Computed values

[r2SCAN meta-GGA] InPO2 [R-3m]: formation energy = -1.00 eV per atom
[DFT (PBEsol)] Hf-Ru-Ni compound Hf2Ru3Ni [R-3m]: formation energy = -0.38 eV per atom
[r2SCAN+D3(BJ)-ATM] InNbO4 (indium niobium oxide) [P2/c]: formation energy = -2.53 eV per atom
[HSE06 hybrid DFT] Sc-Ag-Al compound ScAg2Al3 [P6/mmm]: formation energy = -0.22 eV per atom
[r2SCAN meta-GGA] ScVO4 [C2/m]: formation energy = -3.06 eV per atom
[r2SCAN meta-GGA] Sr2Bi2Se7 [Imma]: formation energy = -0.86 eV per atom
[r2SCAN meta-GGA] Si2CGe [Fmm2]: formation energy = 0.35 eV per atom
[mBEEF] Ca2GaSi3 (calcium gallium silicide) [Pmm2]: formation energy = -0.34 eV per atom
[HSE06 hybrid DFT] SnO2 (tin oxide) [I-4]: formation energy = -1.30 eV per atom [lab value: SnO2 (tetragonal, P42/mnm): formation enthalpy -580.7 kJ/mol, or -2.006 eV/atom (298 K)]
[rVV10] beta-V2O5 [P21/m]: formation energy = -2.44 eV per atom [lab value: V2O5 (Pmmn): formation enthalpy -1559 kJ/mol (298 K)]
[rev-vdW-DF2] Y2PtSi (yttrium platinum silicide) [Amm2]: formation energy = -1.06 eV per atom
[SevenNet-0 (machine-learned potential)] Ca-La-Rh compound CaLaRh2 [Fm-3m]: formation energy = -0.56 eV per atom
[OFR2] La-Mg-Al compound LaMg6Al2 [P4/mmm]: formation energy = -0.16 eV per atom
[OFR2] Pt-Ag-Cu compound PtAgCu2 [Cmmm]: formation energy = -0.07 eV per atom
[DFT (PBEsol)] RbNaZnSe2 [I-4m2]: formation energy = -0.87 eV per atom
[DFT (PBEsol)] CrIr5 [Cmmm]: formation energy = -0.14 eV per atom